Computed values

Si (Fd-3m) with B on 0.463% of the Si sites (2.3×10²⁰ cm⁻³), periodic array of neutral dopants, at the undoped r2SCAN lattice, no spin-orbit coupling by TASK on r2SCAN geometries (remark: not checked against measurements) → E_F depth below E_V (undoped host in the RBA, same hole density p) 0.133 eV, rigid-band density of states at the Fermi level of the undoped host at the same hole concentration 2.7e+21 per eV per cm³
W (110), bare, reaction HfCp(NMe2)3 → C11H22HfN3* + H* (by C-H scission; HfCp(NMe2)3 = (cyclopentadienyl)tris(dimethylamido)hafnium) at a full inhibitor layer of pyrrole (bound by pyrrole → C4H4N* + ½ H2; 4.7 per nm²), 1.48 nm² cell, gas at 10 Pa by transition-state theory on rev-vdW-DF2//r2SCAN+rVV10 (remark: not checked against measurements; a product has no bond to the surface, and might desorb; assumes that the H is carried off; with estimated vibrations) → log₁₀ of the net reaction rate per surface site (s⁻¹) at 150 °C, side reactions ignored -17.3, log₁₀ of the net reaction rate per surface site (s⁻¹) at 250 °C, side reactions ignored -15.4, log₁₀ of the net reaction rate per surface site (s⁻¹) at 350 °C, side reactions ignored -14.0
gas-phase reaction Ru(C6H6)(chd) → Ru(C6H6) + chd, chd: 1,3-cyclohexadiene by a collision-limit estimate on PBE0-D3(BJ) (remark: not checked against measurements) → log10 of the upper-bound first-order rate constant (s⁻¹) in the high-pressure limit at 200 °C -17.5, log10 of the upper-bound first-order rate constant (s⁻¹) in the high-pressure limit at 300 °C -11.0, log10 of the upper-bound first-order rate constant (s⁻¹) in the high-pressure limit at 400 °C -6.4
one oxygen atom incorporated on the silicon sublattice in the outermost plane of the silicon-terminated (111) face of CoSi2, O relaxes off the site by rev-vdW-DF2 (remark: this method missed its lab check on pure metals; the thin clean slab is slightly more stable with its upper planes slid) → energy to replace one silicon atom with oxygen, using gaseous H2O minus H2 as the source and solid silicon as the sink 1.42 eV
ClF3 adsorbed on bare bixbyite-structured In2O3(111), coverage 0.56 per nm², intact by HSE06-D3//r2SCAN+rVV10 (remark: not checked against measurements; partly dissociated, with a bond stretched by over 18%; at best metastable, as a reacted form is lower in r2SCAN+rVV10) → ΔE_ads (negative means binding) -1.41 eV
tetragonal (P42/nmc) Hf0.5Zr0.5O2 with Al on 6.25% of the cation sites and compensating vacancies on 1.56% of the O sites, clamped to the polar phase's (111) plane at +3% biaxial strain, in its own lowest orientation, one quasi-random Hf15Zr15Al2O63 cell by r2SCAN+rVV10 (remark: the tetragonal cell is distorted, and is tetragonal only on average) → V per cation 33.86 Å3, average in-plane stress (positive = tensile, negative = compressive) 3.2 GPa
orthorhombic TiSi2 [Fddd, no. 70], vacancy-assisted Ru migration, on Ti's site, paired with a vacancy of Ti, axes a < b < c by PBEsol on r2SCAN geometries (remark: not checked against measurements; an upper bound; activation energies built on it missed their lab check) → diffusion barrier along [011] 4.27 eV, upper bound on the 3D migration barrier 4.93 eV, energy of the highest solute–vacancy exchange transition state above the lowest-energy solute–vacancy pair 4.24 eV
wurtzite GaN, N-on-Ga antisite, net spin 1 μB at charge -1 and 2 μB at charge -2 by r²SCAN (remark: the spin is unsure; such energies were too low in their lab check) → vertical photoionization energy for electron emission from charge state -2 0.77 eV, vertical emission energy for radiative capture of a hole by the defect in charge state -2 1.60 eV